Calculated properties

compound  space group  system  theory  E_vac − EF [eV]
W3B  Cmcm  (010) surface  r2SCAN  4.8
Sc5Se6  C2/m  (10-1) surface  r2SCAN+rVV10  3.4
CrAs  P63/mmc  (10-12) surface  r2SCAN  4.6
orthorhombic Cd2LaPd  Cmcm  (010) face  r2SCAN+rVV10  3.1
monoclinic Co4FeGa  C2/m  (001) face  r2SCAN  4.4
orthorhombic Ge3Y  Cmcm  (130) face  PBEsol  4.0
hexagonal Al3Hf3Ti2  P63/mcm  (20-21) face  r2SCAN  3.8
SmPdGa  Pnma  (101) surface  r2SCAN  3.0
La2BiO2  I4/mmm  (102) surface  r2SCAN  3.1
orthorhombic Hf2NZn  Cmcm  (150) face  r2SCAN  3.6
Pd5ZnAl2  Pbam  (041) surface  r2SCAN+rVV10  4.8
tetragonal Ac2CaGe2  P4/mbm  (301) face  r2SCAN+rVV10  3.1
orthorhombic Bi5Pd3Sr2  Ibam  (101) face  r2SCAN+rVV10  4.0
monoclinic CaN2Si2Sr2  P21/m  (101) face  r2SCAN  2.8
cubic Cd2OZr3  P4132  (110) face  r2SCAN+rVV10  3.9
NiAs-type ScTe  P63/mmc  (10-10) face  r2SCAN  3.7